Simulation summary

Within hybrid DFT (HSE06), a F–Mn defect pair (F_i–Mn_Ga) in gallium(III) nitride (GaN) (charge +1, spin 1, about Cs symmetry, nucleus: Ga with 4 N at 1.92 to 1.97 Å, 3.22 Å from the atom with the most spin, mean of 2 alike) (remark: may be spin-contaminated; the isotropic part lacks core polarization) is found to have a ⁶⁹Ga isotropic hyperfine coupling of 35.7 MHz and a b(⁶⁹Ga) (axial hf term, A∥ = a + 2b) of 0.62 MHz.
Within r2SCAN+rVV10, the etch step (*Ge)(*Si)GeH2 + H(g) → (*Si)GeH3 + *Ge• (H• breaking the Ge-Ge back bond; once the site has reacted with 1 H2) on Si0.5Ge0.5(100)-(2×1), with one H on each dimer atom (at a site with one Ge that starts bonded to H at 1.53, H at 1.54, Si at 2.39 and Ge at 2.43 Å, whose 2.43 Å bond breaks, 1.22 nm² cell) (remark: its k-points omit Γ, so the gap may be too wide; one random arrangement of the alloy) is found to have a theoretical energy gap Eg of the thin slab with its surface states prior to the reaction of 1.76 eV and a theoretical band gap of the thin slab with adsorbed products, including surface states of 0.69 eV.
Within DFT (r2SCAN), a vanadium interstitial defect in zirconium disilicide (ZrSi2) [No. 63] (remark: not checked against measurements) is found to have a solution energy of V relative to bulk V of 0.76 eV.
The reaction NH3 → NH2* + H* (dissociative adsorption) on bare MgO(100) (1.41 nm² cell) was studied in RPBE//r2SCAN+rVV10 (remark: not checked against measurements), where its ΔE_ads before reaction (negative if bound) equals -0.24 eV.